Simulation summary

Task: estimate the r2SCAN on HSE06 geometries result for the C-F pair (C_O–F_O) in monoclinic HfO2 in P21/c (charge 0, spin 1/2, on the O site with 4 Hf at a mean 2.20 Å and the O site with 3 Hf at a mean 2.08 Å, about C1 symmetry, nucleus: Hf with 5 O at 2.07 to 2.17 Å, 1 F at 2.21 Å and 1 C at 2.23 Å, 2.23 Å from the atom with the most spin) (remark: this charge is never the stable one; the isotropic part lacks core polarization).
Answer: A_iso(¹⁷⁷Hf) 88.0 MHz and dipolar ¹⁷⁷Hf hyperfine coupling constant T (A∥ = a_iso + 2T) 12.0 MHz